Computed values

We ran r²SCAN+rVV10 on a surface Al atom (bonded to 6 Ni and 2 Al, and to 2 F of the adsorbate; 0.5 Å above the adsorbate-free surface's top heavy atom) beside reacted WF6 (split into F5W (on Al and Ni) and F (on Al)) on clean (110)-oriented NiAl surface (adsorbed at a surface density of 1.08 × 10¹⁴ per cm²) (remark: other products may be lower) and found that its Al-Ni bond length (min) is 2.50 Å, its max. Al-Ni bond distance is 2.93 Å, its minimum Al–Al bond length is 2.86 Å, its maximum bond distance r_max(Al–Al) is 2.97 Å, its minimum Al–F bond distance to the adsorbed species is 1.83 Å and its length of the longest aluminum–fluorine bond to the adsorbed species is 1.93 Å.